Formula	Symmetry	Theory	Result
YCuSb2	P4/nmm, tetragonal	DFT-r2SCAN	D_calc 7.19 g/cm^3; signed distance to the hull of all other phases (positive above) 1 meV/atom; cohesive energy of the solid 3.97 eV/atom; total DOS at the Fermi energy 0.30 per eV per atom
CeIr3B2	P6/mmm, hexagonal	DFT-r2SCAN	D_calc 15.04 g/cm^3; signed distance to the hull of all other phases (positive above) 5 meV/atom; cohesive energy of the solid 7.04 eV/atom; total DOS at the Fermi energy 0.36 per eV per atom
InSiS3	P1, triclinic	r²SCAN+rVV10	D_calc 3.38 g/cm^3; signed distance to the hull of all other phases (positive above) 23 meV/atom; cohesive energy of the solid 4.04 eV/atom
CsSnSbTe3	P21/m, monoclinic	r²SCAN+rVV10	D_calc 5.26 g/cm^3; signed distance to the hull of all other phases (positive above) 6 meV/atom; cohesive energy of the solid 2.95 eV/atom
(H3O)4RhHfF12	P-1, triclinic	r²SCAN+rVV10	D_calc 3.35 g/cm^3; signed distance to the hull of all other phases (positive above) 44 meV/atom; cohesive energy of the solid 3.96 eV/atom
CaGeN2	I-42d	DFT-r2SCAN	D_calc 4.45 g/cm^3; signed distance to the hull of all other phases (positive above) 7 meV/atom; cohesive energy of the solid 4.68 eV/atom
MgCdZn2O4	I-42m, tetragonal	r²SCAN+rVV10	D_calc 5.44 g/cm^3; signed distance to the hull of all other phases (positive above) 85 meV/atom; cohesive energy of the solid 4.07 eV/atom
Ca12Fe4Al4Zr7GeSi4O48	P1, triclinic	r²SCAN+U	D_calc 4.10 g/cm^3; signed distance to the hull of all other phases (positive above) 9 meV/atom
Sc3Te4	R-3m	r²SCAN+rVV10	D_calc 5.37 g/cm^3; signed distance to the hull of all other phases (positive above) 102 meV/atom; cohesive energy of the solid 4.59 eV/atom; total DOS at the Fermi energy 0.34 per eV per atom
K7Ca8Bi8MgCl48	P1, triclinic	DFT-PBEsol	D_calc 2.96 g/cm^3; signed distance to the hull of all other phases (positive above) 33 meV/atom
Cu2ZnSnTe2Se2	P1, triclinic	DFT-r2SCAN	D_calc 5.83 g/cm^3; signed distance to the hull of all other phases (positive above) 31 meV/atom; cohesive energy of the solid 3.13 eV/atom
Mg24Zn4Ni3GeO32	I4/mmm, tetragonal	r²SCAN+U	D_calc 4.39 g/cm^3; signed distance to the hull of all other phases (positive above) 67 meV/atom